Computed values

1. RbH4VO2F4 (space group C2/c), neutral F vacancy (site 1 of 2), 24-atom cell: r2SCAN+D3(BJ) total spin magnetic moment of the cell 5 μB, highest spin magnetic moment among all atomic sites 2.219 μB
2. double perovskite OsFeCa$_2$O$_6$, neutral F interstitial, 40-atom cell: DFT (r2SCAN) (remark: doubtful: the moment doesn't fit the electron count, so bands are partly filled on this k-mesh) total spin magnetic moment of the cell 20.67 μB, highest spin magnetic moment among all atomic sites 3.955 μB
3. Cs2ThBr5I (space group I4mm), Ba substituting for Cs, 1 in 8: r2SCAN+D4 total spin magnetic moment of the cell 1 μB, highest spin magnetic moment among all atomic sites 0.230 μB
4. VHf$_3$S$_4$Se$_4$ (space group Pm, no. 6), P incorporated on the Se sublattice (site 3 of 4), 12.5% P: HSE06+D3(BJ) total spin magnetic moment of the cell 1.001 μB, highest spin magnetic moment among all atomic sites 1.136 μB
5. ZrHf$_3$S$_5$Te$_3$ (space group Pm, no. 6), neutral vacant Hf site (4-fold site), 24-atom cell: r2SCAN+rVV10 total spin magnetic moment of the cell 0.000 μB, highest spin magnetic moment among all atomic sites 0.000 μB
6. CoAgF$_4$ (space group P2/m, no. 10), Zn incorporated on the Co sublattice, 1 in 4: DFT (r2SCAN) total spin magnetic moment of the cell 3 μB, highest spin magnetic moment among all atomic sites 3.172 μB
7. rock-salt CaO (space group Fm-3m), Au substituting for Ca, 1 in 16: WC total spin magnetic moment of the cell 1 μB, highest spin magnetic moment among all atomic sites 0.403 μB
8. RhRb$_3$F$_6$ (space group P$\bar{1}$, no. 2), neutral vacant Rb site (6-fold site), 30-atom cell: DFT-LDA total spin magnetic moment of the cell 1 μB, highest spin magnetic moment among all atomic sites 0.262 μB
9. tetradymite-type Sb2SeTe2 (space group R-3m), Mo substituting for Sb, 1 in 14: mBEEF total spin magnetic moment of the cell 3.002 μB, highest spin magnetic moment among all atomic sites 2.376 μB
10. Bi$_2$ZnF$_{12}$, neutral vacant F site (site 3 of 6) in a sheet, 30-atom cell: BEEF-vdW (remark: doubtful) total spin magnetic moment of the cell 0.500 μB, highest spin magnetic moment among all atomic sites 0.098 μB
11. ZrGeO$_4$ (space group C2/c, no. 15), Cu incorporated on the Zr sublattice, 1 in 4: DFT-LDA (remark: doubtful: the moment doesn't fit the electron count, so bands are partly filled on this k-mesh) total spin magnetic moment of the cell 2.684 μB, highest spin magnetic moment among all atomic sites 0.757 μB
12. Ga$_7$Te$_{10}$ (space group R32, no. 155), Zr incorporated on the Ga sublattice (site 1 of 3), 1 in 14: TASK total spin magnetic moment of the cell 1 μB, highest spin magnetic moment among all atomic sites 0.637 μB
13. ZnCd$_2$S$_2$Se (space group Cm, no. 8), Au incorporated on the Zn sublattice, 1 in 5: DFT-LDA (remark: doubtful) total spin magnetic moment of the cell 0.486 μB, highest spin magnetic moment among all atomic sites 0.114 μB
14. ZnTiN2 (space group I-42d), C substituting for N, 1 in 16: DFT (PBEsol) total spin magnetic moment of the cell 1 μB, highest spin magnetic moment among all atomic sites 0.319 μB
15. NiInAg$_2$F$_8$ (space group P2/m, no. 10), neutral In-on-Ag antisite defect, 24-atom cell: hybrid DFT (HSE06) total spin magnetic moment of the cell 4 μB, highest spin magnetic moment among all atomic sites 1.812 μB
16. W$_2$CuCaO$_8$ (space group P$\bar{1}$, no. 2), neutral H interstitial, 36-atom cell: SOGGA (remark: doubtful: the run may have ended in a false, metastable or unconverged electronic or spin state) total spin magnetic moment of the cell 0.001 μB, highest spin magnetic moment among all atomic sites 0.000 μB
17. rock-salt PuS, P incorporated on the S sublattice, 1 in 16: hybrid DFT (HSE06) total spin magnetic moment of the cell 88.52 μB, highest spin magnetic moment among all atomic sites 5.043 μB
18. CoSb$_2$O$_3$Br$_2$, S incorporated on the O sublattice (site 2 of 2) in a sheet, 1 in 12: DFT (r2SCAN) (remark: not the ground state) total spin magnetic moment of the cell 12 μB, highest spin magnetic moment among all atomic sites 2.543 μB
19. CoRu$_5$ (space group R32, no. 155), neutral vacant Ru site (next to 2 Co and 10 Ru), 24-atom cell: DFT-LDA (remark: doubtful) total spin magnetic moment of the cell 0.001 μB
20. Mn$_3$N$_2$ (space group P4/mmm, no. 123), Zn incorporated on the Mn sublattice (5-fold site), 1 in 24: hybrid DFT (HSE06) total spin magnetic moment of the cell 4.835 μB, highest spin magnetic moment among all atomic sites 3.901 μB
21. TiKCs$_2$F$_6$ (space group Fm$\bar{3}$m, no. 225), neutral Cu interstitial, 30-atom cell: HISS total spin magnetic moment of the cell 2 μB, highest spin magnetic moment among all atomic sites 0.771 μB
22. AuKRbSb (space group P2$_1$/m, no. 11), Ca incorporated on the Rb sublattice, 1 in 8: DFT (r2SCAN) (remark: doubtful) total spin magnetic moment of the cell 0.000 μB, highest spin magnetic moment among all atomic sites 0.000 μB
23. rhombohedral TaBiBa$_2$O$_6$, Pt incorporated on the Bi sublattice, 1 in 4: HLE16 total spin magnetic moment of the cell 0.930 μB, highest spin magnetic moment among all atomic sites 0.633 μB
24. Mg2ZrTiN4 (space group P2/m), neutral Zr vacancy, 48-atom cell: r2SCAN+D3(BJ) (remark: doubtful: the moment doesn't fit the electron count, so bands are partly filled on this k-mesh) total spin magnetic moment of the cell 2.682 μB, highest spin magnetic moment among all atomic sites 0.543 μB
25. Zr2TiGeO8 (space group I-4), Sb substituting for Ge, 1 in 4: DFT (PBEsol) total spin magnetic moment of the cell 1 μB, highest spin magnetic moment among all atomic sites 0.161 μB
26. β-Al2TiO5 (space group Cmcm), Ni substituting for Al, 25% Ni: PBEsol+SOC total spin magnetic moment of the cell 1 μB, highest spin magnetic moment among all atomic sites 0.720 μB, highest atom-resolved orbital moment m$_L$ in absolute value 0.078 μB
27. BiLuBa$_2$O$_6$ (space group R$\bar{3}$, no. 148), Sn incorporated on the Bi sublattice, 1 in 4: DFT (PBEsol) total spin magnetic moment of the cell 0.966 μB, highest spin magnetic moment among all atomic sites 0.076 μB
28. Zn$_2$MgO$_3$ (space group P$\bar{3}$m1, no. 164), neutral vacant Mg site, 48-atom cell: r2SCAN+rVV10 (remark: doubtful) total spin magnetic moment of the cell 0.466 μB, highest spin magnetic moment among all atomic sites 0.099 μB
29. Al$_2$GaInN$_4$ (space group Amm2, no. 38), neutral vacant In site, 32-atom cell: SCAN+rVV10 total spin magnetic moment of the cell 3 μB, highest spin magnetic moment among all atomic sites 0.542 μB
30. Ga$_3$In$_2$AsSb$_4$ (space group Cm, no. 8), neutral Sb-on-Ga antisite defect (site 2 of 3), 30-atom cell: optPBE-vdW (remark: doubtful) total spin magnetic moment of the cell 0.445 μB, highest spin magnetic moment among all atomic sites 0.039 μB
31. zinc-blende BeTe, Si incorporated on the Te sublattice, 1 in 27: DFT (r2SCAN) (remark: doubtful) total spin magnetic moment of the cell 2 μB
32. TaMoReSe6, Br substituting for Se (next to 1 Mo and 2 Re) in a sheet, 1 in 18: DFT (r2SCAN) total spin magnetic moment of the cell 1 μB, highest spin magnetic moment among all atomic sites 0.396 μB